formula; system; theory; remark; solute segregation energy at the fracture surface, lowest-energy site of both surfaces, relative to a substitutional site in bulk Cu (negative means attraction to the surface) [eV]
Nb at the Σ11 (113)[1-10] symmetric tilt grain boundary in fcc Cu; one solute atom per 0.85 nm²; r2SCAN meta-GGA; not checked against measurements; -0.30